First-principles data

According to PBEsol on HSE06 geometries, Cu on Zn's site next to Na on Zn's site in wurtzite ZnO (space group P63mc) (charge 0, spin 1, about Cs symmetry, nucleus: Cu with 4 O at 1.84 to 1.93 Å, part of the defect and with the most spin) (remark: transition-metal guests' couplings missed their lab check; much of the isotropic part may be the PAW potential's error; the orbital term is left out, and may be large) has a copper-63 isotropic hyperfine parameter of -131 MHz.
At the PBEsol ΔSCF on r²SCAN+rVV10 geometries level, a surface Ti atom (bonded to 6 O; 1.5 Å below the adsorbate-free surface's top heavy atom) beside intact adsorbed MoO2Cl2 on hydroxylated (001) face of anatase-phase TiO2 bearing 4.7 terminal OH groups per square nanometer (coverage 0.78 per nm²) (remark: its lab check passed, but had no case like this; the real surface's full reconstruction is left out; its calibration, in a metal, may not carry over; less sure for a transition metal in a compound) shows a Ti 2p3/2 core-level binding energy (CLBE, from the surface's pre-adsorption vacuum level, aligned to one measured peak) of 462.90 eV.
At the DFT-r2SCAN level, an excess sulfur atom in a-Ti35Al15N50 (mean over cells, without zero-point energy) (remark: not checked against measurements; a site's energy may be too low, if the glass itself settled; the glass itself settled at a saddle, which makes this unsure; a most stable site has a host atom moved to another place, and a lower one may have been missed; an unconverged hop may be higher; the glass itself settled at a site, which makes this unsure; one hop may have a higher saddle; for H in metallic glasses such barriers are mostly above the measured ones; a learned potential made the glass) shows a diffusion energy barrier of 4.60 eV.
At the G0W0@ωB97X-D3(BJ)//ωB97X-D3(BJ) level, gaseous WSF3 (name: trifluorosulfidotungsten) (remark: not checked against measurements) shows an ionisation energy of occupied level 13, counted from the highest, degenerate levels grouped of 36.9 eV.
According to DFT-HSE06, the complex formed by a Mg atom occupying an In lattice site and a N atom occupying an O lattice site in bixbyite indium oxide (charge +2, spin 1, on the In site with 6 O at a mean 2.19 Å, about C1 symmetry, nucleus: O with 1 N at 1.26 Å and 1 Mg at 2.16 Å, 1.26 Å from the atom with the most spin) has a smallest-magnitude principal value of the ¹⁷O hyperfine tensor of 25.9 MHz, a ¹⁷O HFC principal value Aii (second largest in magnitude) of -49.9 MHz, a principal component of A(¹⁷O) with the largest absolute value of -52.4 MHz and an A_iso^core(¹⁷O) of 41.6 MHz.
At the RPBE//rev-vdW-DF2 level, N2H4* → 2 NH2* on acac-precovered Ir(211) (1.6 acac/nm²) (1.82 nm² cell, acac: acetylacetonate) (remark: the layer has a lower arrangement that the search missed; the layer rearranges into a higher form than its reference, and a lower one may exist; the search may have missed a lower arrangement of the layer) shows an Ea,rev (from separately adsorbed products) of 2.12 eV.
At the r²SCAN+rVV10 level, the reaction Si-Si + HBr → Si-Br + H-Si of one molecule with one Si-Si bond in hydrogenated amorphous silicon carbide (SiC:H) with 42% H (modelled as Si40C44H60) (at one 2.31 Å bond picked as typical, with the attacked Si bonded to 1 H, 2 C and 1 Si, and the leaving Si to 2 C and 2 Si at angles of 103°, 113° and 114° to the bond) (remark: this method missed its lab check on reaction energies; the glass is a bond-switching model) shows a reaction energy relative to the gas-phase molecule and the pristine glass (negative = exothermic) of 0.82 eV.
At the r²SCAN+rVV10 level, the reaction Nb-O + H2S → Nb-SH + H-O of one molecule with one Nb-O bond in amorphous Nb2O5 (at one 2.01 Å bond picked for a low transition state, with the attacked Nb bonded to 5 O, and the leaving O to 2 Nb at an angle of 151° to the bond) (remark: this method missed its lab check on reaction energies; a learned potential made the glass; other bonds change too; the search is unsure in glasses with a metal; the attacked bond doesn't fully break) shows a reaction energy relative to the gas-phase molecule and the pristine glass (negative = exothermic) of -0.52 eV.
According to r²SCAN+rVV10, the short-circuited Cu(111)/Pca2_1-Hf0.5Zr0.5O2(001)/Cu(111) heterostructure (8 cation planes thick, ordered alloy, fcc Cu strained to fit the film, abrupt single-domain model, polarization counted from cubic fluorite, polarized from bottom to top, with one O moved from the film's outermost layer into the electrode at the top interface, one per 79 Å², neutral cell, planes counted from the interface that the polarization points away from) (remark: not checked against measurements) has a DOS(EF) of cation plane 1 of 0.050 per eV per cation, a DOS(EF) of cation plane 2 of 0.0024 per eV per cation, a DOS(EF) of cation plane 3 of 0.00015 per eV per cation, a DOS(EF) of cation plane 4 of 1.5e-05 per eV per cation, a DOS(EF) of cation plane 5 of 3.9e-05 per eV per cation and a DOS(EF) of cation plane 6 of 0.00060 per eV per cation.
At the r²SCAN-D4//ωB97X-D3(BJ) level, the gas-phase dissociative ionization e⁻ + VO(OEt)3 → V(OEt)3⁺ + O + 2 e⁻ (remark: not checked against measurements) shows a thermochemical onset at 0 K of 12.80 eV.
At the DFT-r2SCAN level, the recoil ejection of SiF from the surface of β-phase Si3N4(0001) with F at 6.0 per nm² and NH at 6.0 per nm² (kick 50° from the outward normal at a random open azimuth to the group SiF as a whole, which has 3 Si-N bonds to the surface and whose Si lies 1.28 Å below the highest atom, 1.50 nm² cell at 0 K) (remark: on a coarse k-mesh that may miss the band edges) shows a computed slab Eg before the momentum kick of 4.95 eV.
At the r²SCAN on HSE06 geometries level, the complex formed by a B atom occupying a Ga lattice site and a Fe atom occupying a Ga lattice site in gallium nitride (charge +1, spin 3, about C1 symmetry, nucleus: Ga with 4 N at 1.94 to 1.96 Å, 3.18 Å from the atom with the most spin) (remark: a state with opposed spins is lower; not HSE06's ground state; the isotropic part lacks core polarization; in a test radical the isotropic part was over 25% off the all-electron value) shows a Fermi contact term for ⁶⁹Ga of 5.95 MHz and an axial hyperfine coupling constant b of ⁶⁹Ga (with A∥ = a + 2b) of 1.00 MHz.
At the optB88-vdW on rev-vdW-DF2 geometries level, an ordered monolayer of the carboxylic acid C3H6O2 (R-COOH → RCOO* + ½ H2, R = ethyl) on bare Pt(111) substrate (4.28 molecules per nm², 2 per cell) (remark: not checked against measurements; noisy by about 0.05 eV) shows a work function Φ of the uncoated substrate of 5.99 eV.
At the r²SCAN with HSE06 band edges + a polaron self-interaction correction level, interstitial P in Al8SbAs7 (space group F-43m) (an ordered alloy, with the pure elements as reservoirs) (remark: a lower state may be missing; not checked against measurements) shows a defect formation enthalpy with the Fermi energy at midgap of 2.93 eV and a thermodynamically stable charge state at EF = E_VBM + Eg/2 of 0.00 e.
At the HSE06 (partly with r²SCAN force constants) + T-matrix and Boltzmann transport level, interstitial Cu in zinc-blende InP (space group F-43m) (charge +1, no free-carrier scattering) (remark: the same calculation in r2SCAN missed its lab check on dopants that give free carriers; the defect's scattering is probably a little low; rough, as it relaxed to another structure than r2SCAN's; that move may be an artifact of one k-point) shows a n_defect for a 10% reduction in κL at room temperature of 1.2e+18 cm⁻³ and a n_defect for a 50% reduction in κL at room temperature of 3.8e+19 cm⁻³.
At the r²SCAN on HSE06 geometries level, the complex formed by a Ca atom occupying a Ga lattice site and a Ge atom occupying a Ga lattice site in monoclinic gallium oxide (charge +1, spin 1/2, on the Ga site with 4 O at a mean 1.84 Å and the Ga site with 6 O at a mean 2.00 Å, about C1 symmetry, nucleus: O with 3 Ga at 1.85 to 1.96 Å, 2.74 Å from the atom with the most spin) (remark: in a test radical the isotropic part was over 25% off the all-electron value) shows an isotropic part of the ¹⁷O hyperfine tensor of -10.7 MHz and a uniaxial hyperfine constant b of the oxygen-17 nucleus (A∥ = a + 2b) of -10.6 MHz.